First-principles data

When the Si-Ti pair (SiHf–TiHf) in polar orthorhombic HfO2 (Pca21) is calculated with HSE, the complex binding energy (E_F = E_v + E_g/2, energy released on pairing) is 0.47 eV and the complex binding energy (neutral defects, energy released on pairing) is 0.47 eV.

We ran PBE0 on the C-Cu pair (C_O–Cu_i) in alpha-Al2O3 (R-3c) (remark: the host may rearrange around C_O–Cu_i(-3); the host may rearrange around Cu_i(-1); a level of C_O–Cu_i may be missing) and found that its complex binding energy ((C_O-Cu_i)^{3-} from C_O^{2-} + Cu_i^{1-}, energy released on pairing) is 0.90 eV.

We ran HSE on the Ca-Ca pair (CaZr–CaZr) in baddeleyite (ZrO2) (remark: the host may rearrange around Ca_Zr–Ca_Zr(+1); a lower state of Ca_Zr–Ca_Zr(+1) may be missing; the host may rearrange around Ca_Zr(0)) and found that its complex binding energy (Fermi level at the host's own trapped hole's level, energy released on pairing) is 0.62 eV.

When C on O's site next to Hf on Si's site in α-quartz SiO2 (P3221) is calculated with r²SCAN (remark: C_O–Hf_Si(-1) has rearranged away from the named sites), the complex binding energy ((C_O-Hf_Si)^{1-} from C_O^{1-} + Hf_Si^{0}, energy released on pairing) is 0.50 eV.

When the F-Si pair (FO–SiGa) in β-Ga2O3 is calculated with r²SCAN, the complex binding energy ((F_O-Si_Ga)^{2+} from F_O^{1+} + Si_Ga^{1+}, energy released on pairing) is -0.75 eV.